Computed values

ZnPbP2 (I-42d) | DFT-PBEsol | incompressibility: 64 GPa
Pb3Ge5 (Amm2) | hybrid DFT (HSE06) | incompressibility: 47 GPa
C4 Hf3 Zr1 (Pm-3m) | PET-OMAD-S (machine-learned potential) | incompressibility: 223 GPa
Ag1 Ca1 Pd2 Zn2 (P-3m1) | hybrid DFT (HSE06) | incompressibility: 67 GPa
Ag2 Be1 Sn1 Te4 (I-42m) | DFT-PBEsol | incompressibility: 49 GPa
Ag1 Pd2 Zn1 (P4/mmm) | MACE-MPA-0 (machine-learned potential) | incompressibility: 120 GPa
MgGa4O7 (C2/c) | MACE-MPA-0+D3(BJ) (machine-learned potential) | incompressibility: 111 GPa
Ca2 Eu1 Zn2 (Cmmm) | MACE-MPA-0 (machine-learned potential) | incompressibility: 27 GPa
Mg3ZnSe4 (P-43m) | PET-OMat-S (machine-learned potential) | incompressibility: 47 GPa
Au2 Ba1 P2 Sr1 (P-3m1) | hybrid DFT (HSE06) | incompressibility: 65 GPa
Ge1 La3 (Pm-3m) | DFT (LDA) | incompressibility: 56 GPa
Cl3 Na1 Zn1 (R-3) | HISS | incompressibility: 33 GPa
LiHg2TlSeS3 (Cm) | PET-MAD-S 1.6 (machine-learned potential) | incompressibility: 42 GPa
W4Si3C (Fmm2) | DFT-PBEsol | incompressibility: 247 GPa
Ag1 Hg1 In1 S3 (Cm) | PET-OMat-S (machine-learned potential) | incompressibility: 50 GPa
Ba1 Mg1 Se1 Te1 (Pm) | DFT-PBEsol | incompressibility: 42 GPa
Ge2 Ni1 Y1 Zn1 (I-4m2) | PET-OMat-S (machine-learned potential) | incompressibility: 99 GPa
Ca2 H1 N2 (C2/c) | DFT-PBEsol | incompressibility: 55 GPa
Mo1 Ta2 W2 (I4mm) | EAM (force field) | incompressibility: 244 GPa
Ir1 Mg3 Rh2 (Cmmm) | PET-OMat-S (machine-learned potential) | incompressibility: 121 GPa
Ga1 In1 Os1 (I4mm) | DFT-PBEsol | incompressibility: 157 GPa
Ag1 La1 O1 (P4/nmm) | DFT-PBEsol | incompressibility: 67 GPa
Sc6As2PSb3 (C2/m) | DFT-PBEsol | incompressibility: 84 GPa
Ta4CuGa (I422) | hybrid DFT (HSE06) | incompressibility: 209 GPa